Simulation summary

- wurtzite gallium mononitride, manganese–vacancy complex (Mn$_{Ga}$–Va$_{Ga}$), charge -2, spin 3/2, about Cs symmetry, nucleus: Ga with 4 N at 1.92 to 1.96 Å, 3.17 Å from the atom with the most spin, mean of 2 alike: DD-PBE0 on HSE06 geometries (remark: may be spin-contaminated) ⁶⁹Ga quadrupolar coupling constant C$_{Q}$ 15.2 MHz, N↑ − N↓ in the atom's Voronoi cell 0.014 electrons